DFT results

NiAs-type TiS, +1% axial strain along [0001] at fixed cross-section by DFT (PBEsol) → D(E) averaged from about 0.2 eV below to about 0.2 eV above EF 0.588 states/eV per atom, ⟨vF⟩ 2.679 10⁵ m/s
hexagonal ordered Ta₀.₂₅Nb₀.₇₅N (P6̄m2, no. 187), +1.5% axial strain in the [0001] direction by DFT (PBEsol) → calculated bandgap 0.0 eV